Task: estimate the PBE+D3 result for ZnGeNAs (space group P3m1).
Answer: volume 16.8 Å³ per atom

Q: What does GGA-PBE give for Hf₄S₇Se (space group No. 160)?
A: The formation energy is -1.54 eV per atom.

Task: estimate the GFN1-xTB (tight binding) result for SiGe (space group R3m) (-0.5% biaxial strain in the (0001) plane).
Answer: lowest optical phonon at the zone centre (negative if imaginary) 68.43 cm⁻¹

Q: What does PBE+D3(BJ) give for WZ AlAs (lattice fixed to that of GaAs)?
A: The theoretical smallest direct gap is 1.787 eV.
When unstrained AlAs (F-43m) is measured, the smallest direct gap is 3.0 eV (300 K).